Calculated properties

When Zr<sub>3</sub>V<sub>4</sub>Fe<sub>2</sub> in #2 is calculated with r²SCAN, the C11 is 188 GPa, the C12 is 88.8 GPa, the C13 is 81.0 GPa, the C22 is 190 GPa, the C23 is 79.4 GPa and the C33 is 206 GPa.
When LaSc<sub>2</sub>Al<sub>3</sub> in #123 is calculated with r²SCAN, the La 5d orbital occupancy per atom is 2.4, the occupied La 5d band centre relative to E<sub>F</sub> is -1.93 eV, the La 4f orbital occupancy per atom is 0.2, the occupied La 4f band centre relative to E<sub>F</sub> is -1.02 eV, the Sc 3d orbital occupancy per atom is 1.9 and the occupied Sc 3d band centre relative to E<sub>F</sub> is -1.82 eV.
We ran r2SCAN shifted to the HSE06 gap on Mg2PSe in Cmmm and found that its calculated blueshift of the absorption onset from the bandgap is 0.24 eV, its direct absorption onset at α = 10 μm⁻¹ is 3.47 eV, its α at 589 nm (direct transitions only) is 0.63 per μm and its maximum theoretical PV efficiency for a 0.5-micrometer-thick absorber (direct absorption only) is 17.2 %.
We ran HSE on SrLa2Sc2O7 in I4/mmm and found that its calculated E<sub>g</sub> is 4.9 eV.
We ran HSE on Li<sub>2</sub>Tl<sub>2</sub>PuS<sub>4</sub> in #12 and found that its calculated E<sub>g</sub> is 1.2 eV.
When BaSrGa<sub>2</sub>Ge<sub>2</sub> in #164 is calculated with r²SCAN, the calculated E<sub>g</sub> is 0.0 eV.
When C4H6Cl4N2Te in P-1 is calculated with r2SCAN+rVV10, the C 2p orbital occupancy per atom is 2.7, the C 2p-band center vs. VBM (occupied states) is -4.38 eV, the H 1s orbital occupancy per atom is 0.6, the H 1s-band center vs. VBM (occupied states) is -4.57 eV, the N 2p orbital occupancy per atom is 3.6 and the N 2p-band center vs. VBM (occupied states) is -2.83 eV.
We ran r2SCAN+rVV10 on C<sub>3</sub>H<sub>10</sub>HgI<sub>3</sub>N in #14 and found that its C 2p orbital occupancy per atom is 3.1, its C 2p-band center vs. VBM (occupied states) is -5.40 eV, its I 5p orbital occupancy per atom is 5.5 and its I 5p-band center vs. VBM (occupied states) is -0.89 eV.